Computed values

C40 tantalum disilicide (space group No. 181), dilute-limit Tc incorporation by r2SCAN => E_sol(Tc_Ta) -1.09 eV, solution energy of Tc on the Ta site at saturation 0.48 eV, ΔV per Tc-for-Ta substitution -4.9 Å³, solute–vacancy binding energy of Tc substituting for Ta 0.36 eV
Nb₃Ta₂C₄ (space group No. 12), dilute-limit Tc incorporation by r2SCAN => E_sol(Tc_Ta) 0.83 eV, solution energy of Tc on the Ta site at saturation 1.32 eV, ΔV per Tc-for-Ta substitution -2.1 Å³